DFT results

DFT-r2SCAN predicts that a cobalt interstitial (Co_i) in luzonite Ga3AlAs4 (alloy with an ordered atomic arrangement) has a Bader charge on Co for defect charge state q = +1 of 0.35 e, a Bader charge on Co for defect charge state q = 0 of 0.15 e and a Bader charge on Co for defect charge state q = -1 of -0.22 e.